{"formula": "Y₅Hf₃N₈ (yttrium hafnium nitride)", "sg": "R3̄m, rhombohedral", "case": "V_N× (next to 3 Hf and 3 Y), pure-element reservoirs, 32-atom supercell", "xc": "r2SCAN meta-GGA", "E_f [eV]": 4.63}
{"formula": "Hf-Au-Al compound HfAuAl", "sg": "F4̄3m, cubic", "case": "Al_Au×, pure-element reservoirs, 48-atom supercell", "xc": "AM05", "remark": "doubtful: it includes the strain energy of another functional's geometry", "E_f [eV]": 2.77}